Calculated properties

- zinc-blende AlN co-doped with 2.08% Be on the cation sublattice and 2.08% O on the anion sublattice, stress-free, one quasi-random Al47BeN47O cell: PBEsol (remark: not checked against measurements) relative energy with respect to the wurtzite phase 44.3 meV per formula unit
- boron-doped Al0.67Sc0.33N, rocksalt phase, doping level 12.5% of cation sites, stress-free, one quasi-random Al26Sc16B6N48 cell: r²SCAN (remark: the same calculation in r2SCAN+rVV10 missed its lab check) relative energy with respect to the wurtzite phase 168.4 meV per formula unit
- zinc blende GaN with Ca on 16.7% of the cation sites and Hf on 16.7% of the cation sites, stress-free, one quasi-random Ga32Ca8Hf8N48 cell: r²SCAN (remark: not checked against measurements) relative energy with respect to the wurtzite phase 47.5 meV per formula unit
- layered hexagonal (held flat) Al0.83Sc0.17N with Gd on 12.5% of the cation sites, stress-free, one quasi-random Al34Sc8Gd6N48 cell: PBEsol (remark: not checked against measurements) relative energy with respect to the wurtzite phase 121.8 meV per formula unit
- layered hexagonal (held flat) AlN with In on 16.7% of the cation sites, with the dopants filling adjacent basal planes in turn, stress-free, Al40In8N48 cell: r2SCAN+rVV10 (remark: not checked against measurements) relative energy with respect to the wurtzite phase 323.3 meV per formula unit
- sphalerite-type AlN with Zn and Si occupying 16.7% and 16.7% of the cation sublattice, respectively, stress-free, one quasi-random Al32Zn8Si8N48 cell: r²SCAN (remark: not checked against measurements) relative energy with respect to the wurtzite phase 0.1 meV per formula unit
- layered hexagonal (held flat) ZnO with Li on 25% of the cation sites and Sc on 25% of the cation sites, stress-free, one quasi-random Zn24Li12Sc12O48 cell: r²SCAN (remark: not checked against measurements) relative energy with respect to the wurtzite phase 2.1 meV per formula unit
- rock salt-type AlN:Ca,V (8.33% Ca, 4.17% V, relative to all cations), stress-free, one quasi-random Al42Ca4V2N48 cell: LDA (remark: the same calculation in r2SCAN+rVV10 missed its lab check) relative energy with respect to the wurtzite phase 220.5 meV per formula unit